Mg substituting for Al at the (211) twin boundary in θ-CuAl2, Al substitutional site, 1.5 Å off the boundary plane, 1 solute/0.74 nm² by r²SCAN (remark: not checked against measurements) => segregation energy E_seg (zero: solute substituting in bulk CuAl2, negative: bound) -0.11 eV